DFT results

Q: What does r2SCAN+rVV10 give for F-43m AlAs(110) on P43212 Cu2S(101), fit 2?
A: The W_sep is 1.13 J m⁻², the shortest film–substrate distance is 2.31 angstrom and the interface dipole potential is 0.256 eV.